Calculated properties

Sn2LaKO6 (space group Pmm2, orthorhombic) was studied in GGA-PBE, where its elastic Debye temperature equals 493.2 K.
alpha-tungsten diphosphide was studied in LAK, where its density of states within about 0.2 eV of the Fermi level equals 0.235 states/eV per atom.
Within SevenNet-0 (machine-learned potential), ordered SnS0.25Se0.375Te0.375 (space group Pmm2, orthorhombic) (+2% biaxial strain in (010), no Poisson relaxation) is found to have an energy relative to the unstrained cell of 5.080 meV/atom and a mean in-plane stress, positive in tension of 1.289 GPa.
Cd2Mg2ZnTe5 (space group R3m) was studied in SevenNet-0 (machine-learned potential), where its volume equals 34.2 Å³/atom.
Within GGA-PBEsol, WO3 (tungstic oxide) (space group Pm-3m, cubic) ((110)-plane biaxial strain: -0.75%) is found to have an energy relative to the unstrained cell of 2.335 meV/atom and a mean in-plane stress, positive in tension of -3.480 GPa.
Within GGA-PBEsol, ordered Na1.5Li0.5ZnS2 (space group Imm2, orthorhombic) (+2.4% [100] uniaxial strain) is found to have a calculated smallest direct gap of 1.519 eV.
Within GGA-PBEsol, Li12CrMoN8 (space group P-4m2) is found to have an energy of formation of -0.80 eV/atom.
ordered Ga0.25Al0.75N (space group P-43m, cubic) was studied in r²SCAN, where its mean electron mass equals 0.45 m_e.